Calculated properties

Pd-Al compound Pd$_{2}$Al$_{3}$ [No. 164], unsupported Ø 0.76 nm nanowire with [2$\bar{1}$$\bar{1}$0] axial orientation, made, periodic Al$_{7}$Pd$_{5}$ cell of 12 atoms, current parallel to the wire at 300 K, weighted by atomic-sphere projections; r2SCAN (remark: partly reconstructed from the ideal cut); proportion of the total ballistic conductance G$_{bal}$ on atoms with reduced coordination: 83.0 %